Computed values

With r²SCAN+rVV10, we obtain for the non-polar Pbcn phase of HfO2 with 3.12% of the cations replaced by Pb and 1.56% of the O sites vacant for charge compensation (no applied stress, one SQS realization with cell contents Hf31PbO63) an effective coordination number of Pb of 4.7, a mean bond length of Pb of 2.355 Å, an effective coordination number of Hf of 5.8, a mean bond length of Hf of 2.077 Å, an effective coordination number of O of 2.9 and a mean bond length of O of 2.079 Å.